ErGa (Cmcm) by DFT (r2SCAN) -> crystal density 8.60 g/cm^3, E_compound − E_competing phases -44 meV atom⁻¹, D(EF) 0.54 per eV per atom
Fe₉Si₁₂B₃O₄₀NH₈ (Cm) by r²SCAN+U+rVV10 -> bulk modulus K 40 GPa
LaNi₂B₂C (I4/mmm) by DFT (r2SCAN) -> crystal density 6.90 g/cm^3, cohesive energy 6.01 eV atom⁻¹, D(EF) 0.356 per eV per atom
BaCu₂S₂ (Pnma) by hybrid DFT (HSE06) -> calculated smallest direct gap 2.07 eV, calculated electronic band gap Eg with SOC included 2.07 eV [expt.: band gap 2.3 eV (α)]
rhombohedral LaAlO₃ by DFT-PBEsol -> enthalpy of formation -3.40 eV atom⁻¹ [expt.: formation enthalpy -3588 kJ/mol for La2Al2O6 (298 K)]
HgBe₇Te₈ (P4̄2m) by hybrid DFT (HSE06) -> calculated band gap 2.21 eV
NdCuS₂ (P2₁/c) by DFT (r2SCAN) (remark: 4f moments left out) -> net spin moment 0.00 μ_B/atom
LaBiO2Te (I4mm) by r²SCAN+rVV10 -> enthalpy of formation -2.17 eV atom⁻¹
Nb₈Mo₂Co₂Pt₃ (Pm) by DFT (r2SCAN) -> enthalpy of formation -0.29 eV atom⁻¹
PtTe₈ (R3̄), (0001)-oriented surface by r²SCAN+rVV10 -> surface energy 0.35 J/m2
Ca₃LaGdTh₃Br₂₄ (Pm) by r²SCAN+rVV10 -> average volume per atom 29.5 Å3/atom
NiPdSi2 (P21/m) by DFT (r2SCAN) -> crystal density 6.84 g/cm^3, E_compound − E_competing phases 40 meV atom⁻¹, D(EF) 0.32 per eV per atom
Sc₂ZnS (Cmcm) by DFT (r2SCAN) -> enthalpy of formation -1.24 eV atom⁻¹
Cr2(TeO3)3 (P63/m) by DFT (r2SCAN) -> enthalpy of formation -1.55 eV atom⁻¹
Mg3ZnO4 (Cmmm), (201) surface by DFT (r2SCAN) -> surface energy 1.02 J/m2
Na₃La(O₂)₃ (P1) by DFT (r2SCAN) -> r2SCAN-calculated ε_inf 3.01